CaBi2O4 in C2/m, No. 12
functional: r²SCAN+rVV10
bulk modulus: 37 GPa

GeSClF in Pna21, (071) surface
functional: DFT (r2SCAN)
surface energy: 0.0 J/m2

Sc2Zr3GeS10 in C2/m, No. 12
functional: DFT (r2SCAN)
density: 3.39 g/cm³
energy above competing phases: 38 meV/atom
cohesive energy: 5.35 eV/atom

BiZnO2Cl in P21/m
functional: r²SCAN+rVV10
density: 6.41 g/cm³
energy above competing phases: 76 meV/atom
cohesive energy: 3.74 eV/atom

GdNiO2 in C2/m, No. 12
functional: r²SCAN+U
volume: 16 Å³/atom

Bi24V2O41 in P222, No. 16
functional: DFT (r2SCAN)
bulk modulus: 56 GPa

TlCuF3 in I4/mcm, No. 140
functional: r²SCAN, with faces that a learned potential relaxed and DFT didn't
formation energy of a 5 nm particle, from slabs that a learned potential relaxed and DFT didn't: -1.857 eV per atom

Ba2NiPtO6 in P-3, No. 147
functional: r²SCAN+U
density: 7.21 g/cm³
energy above competing phases: 8 meV/atom

LiAgCdAl2S5 (061) surface in C222, No. 21
functional: r²SCAN+rVV10
surface energy: 0.7 J/m2

Y10Rh3Pd27 in I4/m, interstitial C
functional: DFT (r2SCAN)
binding energy of one added C atom: 1.01 eV
volume that one added C atom takes up: 5.6 Å³
change of the cell's net moment with one C atom added: -3.72 μB

K3H(CO3) in R-3c, No. 167, (01-15) surface plane
functional: r²SCAN+rVV10
remark: may be polar
surface energy: 0.4 J/m2

Sr4RhSn2O10 in P21/c
functional: DFT (r2SCAN)
remark: the magnetic order is undecided
net magnetic moment: 0.1 μB/atom